Computed values

Formula & System & Method & Remark & Most stable defect charge state with the Fermi energy at the top of the silicon valence band [e] & Thermodynamically stable charge state for E$_{F}$ at the Si CBM [e] \\
\hline
oxygen vacancy near the interface of silicon (001) with Si$_{4}$O$_{5}$N$_{2}$ & 4.7 Å into the amorphous Si4O5N2 from interface 1 & DFT-r2SCAN & one site in one model; shallow levels aren't counted; the defect moves or rebonds away from this site; its rebonding leaves an atom further out short of a bond & 1 & 0.00 \\
Si vacancy near the interface of a HfO$_{2}$/SiO$_{2}$ stack on Si(001) & 3.0 Å into the Si from interface 1, the upper (001) face of Si against SiO2 & HISS & one site in one model; shallow levels aren't counted; a nearby site is lower; a lower state of another sort isn't counted & 1 & -1 \\